HSE06 predicts that TaMo7 (P4/mmm) has an elastic modulus C33 of 517.0 GPa, an elastic modulus C44 of 112.9 GPa, a Hill-averaged Poisson ratio of 0.293, a speed of sound (longitudinal, polycrystalline) of 6.370 km s⁻¹, an aggregate shear-wave velocity V_S of 3.445 km s⁻¹ and a Θ_D (elastic) of 457.3 K.
rSCAN gives orthorhombic Sr8SbAs3 (Amm2) a calculated electronic band gap of 0.0 eV.
r2SCAN+rVV10 predicts that monoclinic HfZrSn2S8 (C2/m) (remark: doubtful: it includes the strain energy of another functional's geometry) has a ΔH_f of -1.2 eV/atom.
DD-r2SCANH predicts that CsLaTe2 (P63/mmc) has a calculated electronic band gap of 2.8 eV.
PET-OMat-S (machine-learned potential) predicts that Ti2CuPd5 (I4/mmm) has a ΔH_f of -0.5 eV/atom.
r2SCAN gives monoclinic RbTaSCl4 (C2) a volume of 29 Å^3/atom.
r2SCAN gives AgAuCuSbTe4 (P222) (on the lattice of AgAuCuVTe4) (remark: without LO-TO splitting) a highest-frequency Γ mode without LO–TO splitting of 144 cm⁻¹.
HSE06 gives tetragonal GaAl4N2P3 (I-4m2) a volume of 16 Å^3/atom.
rVV10 gives hexagonal Ti2RhPtGa2 (P-6m2) a volume of 15 Å^3/atom.
r2SCAN gives orthorhombic La4CS2 (Cmmm) a volume of 28 Å^3/atom.
r2SCAN predicts that rhombohedral Ba3SiSeS3O (R3m) has a mean electronic dielectric constant ε_∞ of 4.290, a static refractive index n(0) averaged over directions of 2.071 and a linear birefringence (e-ray index minus o-ray index) of -0.155.
PBEsol predicts that orthorhombic Cs2K3NaH4Br2 (Amm2) has a lowest optical phonon frequency at Γ (imaginary shown as negative) of 35.02 cm⁻¹, a mean electronic dielectric constant ε_∞ of 2.604 and a static refractive index n(0) averaged over directions of 1.614.
HSE06 predicts that rhombohedral PdAu2Zn2 (R-3m) (-1.5% (0001) biaxial strain) has a DOS near E_F (about ±0.2 eV) of 0.167 states/eV per atom, a strain-induced change in total energy of 5.258 meV per atom and a direction-averaged in-plane stress σ_ip (positive for tension) of -3.545 GPa.
PBEsol gives hexagonal RbLaO2 (P63/mmc) (lattice fixed to that of KLaO2) (remark: without LO-TO splitting) a highest-frequency Γ mode without LO–TO splitting of 441 cm⁻¹.
r2SCAN gives cubic Ti3AuN (Pm-3m) (+2% (001) biaxial strain) a volume of 14 Å^3/atom.
HSE06 predicts that trigonal In2PAs (P3m1) (-2.4% (0001) biaxial strain) has a calculated minimum direct energy gap of 0.614 eV.
HSE06 predicts that trigonal Sc2PdAl6 (P-3m1) (lattice fixed to that of Y2PdAl6) has a calculated electronic band gap of 0.0 eV.
HSE06 gives tetragonal Mg2SeS (P-4m2) (4/4 superlattice) a calculated electronic band gap of 3.8 eV.
HSE06 predicts that tetragonal BiSeO (I4/mmm) (external pressure of 4 GPa) has a volume of 20 Å^3/atom.
SCAN+rVV10 predicts that trigonal Sn5Pb4Si3 (P3m1) (lattice fixed to that of Sn5Ge4Si3) has a DOS near E_F (about ±0.4 eV) of 0.171 states/eV per atom.
r2SCAN gives Cu2SnTe3 (Imm2) (at 6 GPa) (remark: without LO-TO splitting) a highest-frequency Γ mode without LO–TO splitting of 215 cm⁻¹.
MACE-MPA-0 (machine-learned potential) gives monoclinic In2Ge2ScGaTe6 (C2) a ΔH_f of -0.4 eV/atom.
HSE06+D3(BJ) predicts that monoclinic LuBrI2 (P21/m) (+1.5% biaxial (010) strain at constant perpendicular cell length) has a calculated electronic band gap of 3.4 eV.
r2SCAN+D3(BJ)-ATM gives orthorhombic InB3Sb2As2 (Amm2) (-4.5% biaxial (001) strain at constant perpendicular cell length) a DOS near E_F (about ±0.2 eV) of 0.175 states/eV per atom, a strain-induced change in total energy of 52.42 meV per atom and a direction-averaged in-plane stress σ_ip (positive for tension) of -10.76 GPa.
LDA predicts that CS2 (R-3c) has a calculated minimum direct energy gap of 2.484 eV.
PBEsol+DMFT gives orthorhombic NbTaW (Imma) a largest persistent d-electron local moment in the paramagnet of 0.080 μ_B, an instantaneous d-shell moment (maximum over sites) of 1.745 μ_B and a quasiparticle mass enhancement 1/Z of 1.047.
r2SCAN predicts that HfS2 (C2/m) has a mean electronic dielectric constant ε_∞ of 8.413 and a static refractive index n(0) averaged over directions of 2.901. When HfS2 (CdI2 type, P-3m1) is measured, the electronic permittivity is 5.3 (in the basal plane, 298 K, infrared reflectance). When HfS2 (P-3m1) is measured, the refractive index is 2.49.
revTPSS predicts that orthorhombic Ga3AlN2Sb2 (Cmm2) (remark: doubtful: it includes the strain energy of another functional's geometry) has a ΔH_f of 0.0 eV/atom.
HSE12s predicts that monoclinic VTaGe4 (C2/m) has a calculated electronic band gap of 0.0 eV.
HSE06 gives 2H-BaNiO3 (P63/mmc) (+1.5% biaxial strain in the (10-10) plane, other dimensions held) a calculated electronic band gap of 3.1 eV.
HISS predicts that trigonal Hg2ZnSSe2 (P3m1) has a calculated minimum direct energy gap of 0.735 eV.
LDA predicts that trigonal BaSeWO6 (P3) (remark: doubtful: it includes the strain energy of another functional's geometry) has a ΔH_f of -2.3 eV/atom.